orthorhombic InS (Pnnm); strained cells' levels (r²SCAN, without spin-orbit coupling); conduction-band deformation potential: 2.7 eV
monoclinic BiSb3Se6 (P2_1/m); strained cells' levels (r²SCAN, without spin-orbit coupling); conduction-band deformation potential: 2.7 eV
rhombohedral ScAlCO (R-3m), temperature: 300, bands: hse06, carriers: electrons, doping: 19; strained cells' levels (r²SCAN, without spin-orbit coupling); conduction-band deformation potential: 2.3 eV
cubic PtSnTe (P2_13); strained cells' levels (r²SCAN, without spin-orbit coupling); conduction-band deformation potential: 2.9 eV
monoclinic Cu2CdSiSe3S (Cm); strained cells' levels (r²SCAN, without spin-orbit coupling); conduction-band deformation potential: 5.8 eV
Cd4BeSe5 (I-4); strained cells' levels (r²SCAN, without spin-orbit coupling); conduction-band deformation potential: 4.3 eV
monoclinic Cu2CdGeSe2S2 (C2); strained cells' levels (r²SCAN, without spin-orbit coupling); conduction-band deformation potential: 5.8 eV
rhombohedral Ba3W2O9 (R-3c), temperature: 900, bands: hse06, carriers: electrons, doping: 19; strained cells' levels (r²SCAN, without spin-orbit coupling); conduction-band deformation potential: 1.3 eV
triclinic CuVO3 (P-1), temperature: 600, bands: hse06, carriers: electrons, doping: 19; strained cells' levels (r²SCAN, without spin-orbit coupling); conduction-band deformation potential: 0.7 eV
PbSb2Te4 (R-3m); strained cells' levels (r²SCAN, without spin-orbit coupling); conduction-band deformation potential: 3.6 eV
hexagonal LaHBr2 (P6_3/mmc); strained cells' levels (r²SCAN, without spin-orbit coupling); conduction-band deformation potential: 1.2 eV
orthorhombic LiGaTeS (I2_12_12_1); strained cells' levels (r²SCAN, without spin-orbit coupling); conduction-band deformation potential: 1.7 eV
rhombohedral ordered CdTe0.8S0.2 (R3m); strained cells' levels (r²SCAN, without spin-orbit coupling); conduction-band deformation potential: 3.5 eV
AgGaTeS (Cc); strained cells' levels (r²SCAN, without spin-orbit coupling); conduction-band deformation potential: 6.3 eV
SrZnB2O5 (C2); strained cells' levels (r²SCAN, without spin-orbit coupling); conduction-band deformation potential: 3.0 eV
monoclinic CuAlTeS (Cc); strained cells' levels (r²SCAN, without spin-orbit coupling); conduction-band deformation potential: 2.3 eV